DFT (r2SCAN) predicts that a Zn atom (neighbours O at 1.97, 1.98, 1.98 and 2.00 Å; nearest metal Zn at 2.79 Å; 3.03 Å from the defect) at interstitial H (charge 0; as H on metal; nearest metals Zn at 1.7 Å, Zn at 1.7 Å, Ga at 2.9 Å, Zn at 3.0 Å and Zn at 3.1 Å) in amorphous GaZnO_x (Ga/Zn = 1/5) (remark: a learned potential made the glass; the structure isn't a minimum in HSE06; the isotropic part lacks core polarization; this form is never the stable one in HSE06) has a Fermi contact term a_iso for ⁶⁷Zn of -9.0 MHz, a smallest-magnitude ⁶⁷Zn A-tensor principal component of -7.6 MHz, a principal ⁶⁷Zn hyperfine coupling constant of intermediate magnitude of -8.7 MHz and a ⁶⁷Zn hyperfine principal value (largest in magnitude) of -10.7 MHz. LAK on r2SCAN geometries predicts that a Zn atom (neighbours O at 1.92, 1.92, 1.99 and 2.08 Å; nearest metal Ga at 3.04 Å; 3.24 Å from the defect) at interstitial H (charge 0; as H on metal; nearest metals Zn at 1.6 Å, In at 2.1 Å, Zn at 3.2 Å, In at 3.5 Å and Ga at 3.6 Å) in amorphous InGaZnO4 of low density (4.75 g/cm³) (remark: a learned potential made the glass; the structure isn't a minimum in HSE06; the isotropic part lacks core polarization; this form is never the stable one in HSE06) has a Fermi contact term a_iso for ⁶⁷Zn of -8.5 MHz, a smallest-magnitude ⁶⁷Zn A-tensor principal component of -6.5 MHz, a principal ⁶⁷Zn hyperfine coupling constant of intermediate magnitude of -7.7 MHz and a ⁶⁷Zn hyperfine principal value (largest in magnitude) of -11.4 MHz.